First-principles data

AgCuIn₂Se₂S₂ (C2, #5), 1 + 1 superlattice by PET-OMat-S (machine-learned potential) -> Debye temperature Θ_D from the average sound velocity 214.3 K
AgNi₂Sn (Pmm2, #25) by DFT (PBEsol) -> enthalpy of formation -0.03 eV atom⁻¹
PtAs2 (C2/c) by DFT (PBE) -> Debye temperature Θ_D from the average sound velocity 275.0 K; vs measured: PtAs2 (Pa-3): Debye temperature = 325 K (approximate)
Li₄Ag₂BiSb (P4̄m2, #115), 1 + 1 superlattice by DFT (PBEsol) -> mean atomic volume 18.3 Å^3/atom